First-principles data

Within HSE06 hybrid DFT, a F-on-Bi antisite (F_{Bi}) in BiMgBaF [P4/nmm] (remark: further charges may be stable) is found to have a charge-state transition level (2+/+) referenced to the VBM of 0.45 eV, a charge-state transition level (2+/+) under the CBM of 1.05 eV, a charge-state transition level (+/0) referenced to the VBM of 0.72 eV and a charge-state transition level (+/0) under the CBM of 0.78 eV. Within HSE06 hybrid DFT, the (100) surface of Ba2InNbO6 [Fm-3m] (ending in O over 2 Ba, from the bulk band edges) is found to have an ionization potential of 4.89 eV. Within r2SCAN+rVV10, indium zinc sulfide [R3m] is found to have an exfoliation energy normalised by in-plane area of 34.1 meV Å⁻², an E_exfoliation of 63 meV per atom, an exfoliation energy from a more stable stacking of 34.7 meV Å⁻², a vacuum potential jump across the isolated layer of 2.66 eV and a single-layer thickness (outermost atoms, center to center) of 9.42 Å. Within r2SCAN meta-GGA, PtFe₂Ba₃O₉ [C2/m] is found to have a net magnetization of 0.00 μB/atom.